Calculated properties

With r2SCAN ΔSCF on r2SCAN+rVV10 geometries, we obtain for a surface In atom (bonded to 5 O; 1.5 Å below the adsorbate-free surface's top heavy atom) beside the adsorbed product of the step O-H* + InMe3 → O-InMe2* + CH4 on OH-terminated bixbyite In2O3(111) with a bridging OH density of 3.4 nm⁻² (areal coverage of 0.56 per square nanometer) (remark: its lab check passed, but had no case like this; the product may have lower forms) a core-level In 3d5/2 binding-energy shift (relative to the substrate's own line) of 0.50 eV, an initial-state part of the In 3d5/2 shift (relative to the substrate's own line) of 0.46 eV and a final-state (screening) part of the In 3d5/2 shift (relative to the substrate's own line) of 0.04 eV.

Calculations on an In atom (bonded to 3 C, and to N of the surface) of intact adsorbed InMe3 on (NH2 + H)/AlN(10-10) (one Al-NH2 bond per top Al, one N-H bond per top N) (areal coverage of 1.08 per square nanometer) with HSE06 ΔSCF on r2SCAN+rVV10 geometries (remark: not checked against measurements) yield a core-level In 3d5/2 binding-energy shift (relative to In bonded to 3 C in gaseous InMe3) of -2.64 eV.